Computed values

Within r²SCAN, GdNi4Si (space group Cmmm) is found to have a density of 8.66 g/cm³, an E_hull (compound itself excluded from the hull) of -52 meV atom⁻¹, an E_coh of 5.11 eV/atom and a D(EF) of 0.60 per eV per atom. Within r²SCAN, Li2Th3Sb2O4 (space group R-3m) is found to have a computed bandgap energy of 0.70 eV. Li2Hf3O7 (space group P-1) was studied in HSE, where its computed bandgap energy equals 5.91 eV. Within HSE, KCuF6 (space group R-3) is found to have a computed bandgap energy of 2.79 eV. LaWMo3N5 (space group Pmmm) was studied in r²SCAN, where its bulk modulus K equals 248 GPa. infinite-layer SrFeO2 (space group P4/mmm) was studied in r²SCAN, where its total magnetic moment per atom equals 0.00 μB/atom. Within r2SCAN+U, cubic SrVO3 (space group Pm-3m) is found to have a largest atomic magnetic moment of 0.87 μ_B, a μ0M of 0.21 T, a magnitude of the spin polarisation P at the Fermi energy of 100 % and a ferromagnetic stabilization energy relative to the lowest competing magnetic order of 9 meV per magnetic atom. Na3MgNbO5 (space group P-1) was studied in r²SCAN, where its total magnetic moment per atom equals 0.00 μB/atom.